Simulation summary

molybdenum manganese arsenide (MoMn₇As₂) [P4mm]
functional: r2SCAN meta-GGA
atomic volume: 14.1 A^3/atom

scandium cobalt germanide (Sc₁₂Co₆Ge) [Im3̄]
functional: r2SCAN meta-GGA
atomic volume: 18.6 A^3/atom

lanthanum titanium nitride (La₃Ti₂N₆) [I4/mmm]
functional: r2SCAN meta-GGA
atomic volume: 14.6 A^3/atom

neodymium rhodium antimonide (NdRh₆Sb₄) [P6̄m2]
functional: r2SCAN meta-GGA
atomic volume: 18.3 A^3/atom

Mg6ThO8 [P4/nmm]
functional: r2SCAN+U
atomic volume: 10.5 A^3/atom

In3SeS4 [Cm]
functional: r2SCAN meta-GGA
atomic volume: 26.0 A^3/atom

yttrium copper silicide (Y₂CuSi) [R3m]
functional: r2SCAN+rVV10
atomic volume: 23.8 A^3/atom

CaPTe₃ [R3̄]
functional: r2SCAN+rVV10
atomic volume: 33.1 A^3/atom

nickel platinum silicide (NiPtSi₂) [Pmc2₁]
functional: r2SCAN meta-GGA
atomic volume: 13.5 A^3/atom

Ga3IO8 [P2]
functional: optB86b-vdW
atomic volume: 10.5 A^3/atom

HfTiN2 [P63/mmc]
functional: r2SCAN meta-GGA
atomic volume: 10.5 A^3/atom

UZr2C3 [Immm]
functional: r2SCAN meta-GGA
atomic volume: 13.8 A^3/atom